DFT results

Within DFT-HSE06, a substitutional Na impurity at the Ag site (NaAg) in chalcopyrite AgInSe2 [I-42d, #122] (1 in every 8 substituted) is found to have a computed widest gap near the Fermi level of 1.101 eV and a computed gap between filled and empty levels of 1.101 eV. As measured, undoped AgInSe2 (chalcopyrite, I-42d) has a band gap of 1.24 eV (300 K).
A substitutional Si impurity at the P site (SiP) in CuP2O4H4 [P2_1/c, #14] (25% Si substitution) was studied in PBEsol+D3(BJ)+U, where its computed widest gap near the Fermi level equals 2.635 eV and its computed gap between filled and empty levels equals 0.318 eV.
Within DFT-HSE06, a substitutional Se impurity at the Mg site (Se_{Mg}) in MgVO3 [Cmcm, #63] (1 in every 8 substituted) (remark: doubtful) is found to have a computed widest gap near the Fermi level of 1.274 eV.
Within DFT-HSE06, a neutral missing Se atom (VSe) (site 2 of 6) in a sheet of Pt2SSe3 (36-site supercell) is found to have a computed widest gap near the Fermi level of 0.892 eV and a computed gap between filled and empty levels of 0.892 eV.
Within GW (G0W0@r²SCAN), 21R-SiC is found to have a computed widest gap near the Fermi level of 2.666 eV and a computed gap between filled and empty levels of 2.666 eV. Experimentally, it has a band gap of 2.86 eV (21R, exciton energy gap, at 4.2 or 6 K).
chalcopyrite CdGeP2 was studied in DD-r²SCANH, where its computed widest gap near the Fermi level equals 1.708 eV and its computed gap between filled and empty levels equals 1.708 eV. Measurements on it find a band gap of 1.72 eV (chalcopyrite, 298 K, direct).
Within DFT-HSE06, HfGeO4 [P2_12_12, #18] is found to have a computed widest gap near the Fermi level of 4.956 eV and a computed gap between filled and empty levels of 4.956 eV.
Within DFT-HSE06, Cu3In2GaSe6 [C2] is found to have a computed widest gap near the Fermi level of 0.999 eV and a computed gap between filled and empty levels of 0.999 eV.
Within DFT-HSE06, a substitutional Bi impurity at the Ge site (BiGe) in CaGeP2O8 [C2/c, #15] (1 in every 4 substituted) is found to have a computed widest gap near the Fermi level of 3.428 eV, a computed gap between filled and empty levels of 1.151 eV, a net spin moment of the cell of 1 μB and a largest spin moment on one atom of 0.184 μB.
W2SnS4Se2 [P1, #1] was studied in DD-r²SCANH, where its computed widest gap near the Fermi level equals 0.696 eV and its computed gap between filled and empty levels equals 0.696 eV.
chalcopyrite CuGaSe2 was studied in HSEsol, where its computed widest gap near the Fermi level equals 1.397 eV and its computed gap between filled and empty levels equals 1.397 eV. As measured, it has a band gap of 1.73 eV (chalcopyrite, low temperature).
A neutral missing S atom (VS) (site 1 of 4) in MgZn7S4Se4 [P3m1, #156] (48-site supercell) was studied in DFT-PBEsol, where its computed widest gap near the Fermi level equals 1.392 eV and its computed gap between filled and empty levels equals 1.392 eV.
Within DFT-HSE06, CdSnP2 chalcopyrite is found to have a computed widest gap near the Fermi level of 1.221 eV and a computed gap between filled and empty levels of 1.221 eV. Measurements on CdSnP2 (I-42d) find a band gap of 1.17 eV (chalcopyrite).
A substitutional P impurity at the C site (PC) in BaNCOI [Pnma, #62] (1 in every 8 substituted) was studied in DD-RSH-CAM (remark: doubtful), where its computed widest gap near the Fermi level equals 3.176 eV.
Within SCAN+rVV10, Ca6SnO8 [Fm-3m, #225] is found to have a computed widest gap near the Fermi level of 3.693 eV and a computed gap between filled and empty levels of 3.693 eV.
Within HSEsol, a substitutional Ba impurity at the La site (BaLa) in SrLa2O4 [Cmcm, #63] (25% Ba substitution) is found to have a computed widest gap near the Fermi level of 2.575 eV, a computed gap between filled and empty levels of 1.204 eV, a net spin moment of the cell of 1 μB and a largest spin moment on one atom of 0.544 μB.
Within BEEF-vdW, a substitutional Ta impurity at the Sn site (TaSn) in pyrite-type SnO2 (1 in every 8 substituted) is found to have a computed widest gap near the Fermi level of 1.327 eV and a computed gap between filled and empty levels of 0.000 eV. When undoped SnO2 (phase not stated) is measured, the band gap is 3.6 eV (bulk, approximate).
A substitutional Ca impurity at the Mg site (CaMg) (site 1 of 5) in Mg5Zn3O8 [P3m1, #156] (1 in every 15 substituted) was studied in DFT-r2SCAN, where its computed widest gap near the Fermi level equals 2.275 eV and its computed gap between filled and empty levels equals 2.275 eV.
Within AM05, a neutral Se-on-Sn antisite (SeSn) in K2SnSe3 [P-1, #2] (36-site supercell) is found to have a computed widest gap near the Fermi level of 1.460 eV and a computed gap between filled and empty levels of 1.460 eV.
A substitutional P impurity at the O site (PO) (site 2 of 8) in Hf3ZrO8 [Pm, #6] (1 in every 16 substituted) was studied in GW (G0W0@r²SCAN) (remark: doubtful), where its computed widest gap near the Fermi level equals 1.492 eV.
BaCaS2 [P63/mmc] was studied in r²SCAN+SOC, where its computed widest gap near the Fermi level equals 2.425 eV and its computed gap between filled and empty levels equals 2.425 eV.
A neutral missing P atom (VP) (site 1 of 4) in InGa5P6 [R3, #146] (24-site supercell) was studied in optB88-vdW, where its computed widest gap near the Fermi level equals 0.394 eV and its computed gap between filled and empty levels equals 0.000 eV.
A substitutional Sr impurity at the Na site (SrNa) in NaHf2N3 [P-3m1, #164] (1 in every 4 substituted) was studied in vdW-DF3-opt2, where its computed widest gap near the Fermi level equals 1.399 eV and its computed gap between filled and empty levels equals 0.000 eV.
A neutral H interstitial in Ca3Sb2S4Te2 [C2/m] (33-atom cell) was studied in DFT (LDA), where its computed widest gap near the Fermi level equals 0.584 eV and its computed gap between filled and empty levels equals 0.000 eV.